Calculated properties

r2SCAN+rVV10 run on unsupported 6-cation-layer (011) slab cleaved from ferroelectric o-Hf0.5Zr0.5O2 (Pca21), polar c axis, layer-by-layer Hf/Zr ordering, no adsorbates (remark: not checked against measurements) finished: parent-crystal ΔE vs. bulk monoclinic (P21/c) = 38.7 meV per cation
HSE06 on r2SCAN+rVV10 geometries run on freestanding nanosheet of polar Pmn2_1-phase HfO2 with (011) faces and 3 cation layers, surfaces labeled by the direction of P in the as-cut film, nothing adsorbed, axes of the 3.4 × 5.1 × 3.8 Å cell (remark: not checked against measurements) finished: parent-crystal ΔE vs. bulk monoclinic (P21/c) = 135.6 meV per cation
LDA on r2SCAN+rVV10 geometries run on a free-standing (111) film of 5 cation layers cut from polar orthorhombic (Pca21) ZrO2, polar axis c, with 5 H2O taken up on each face per 46 Å² cell (remark: not checked against measurements) finished: parent-crystal ΔE vs. bulk monoclinic (P21/c) = 40.1 meV per cation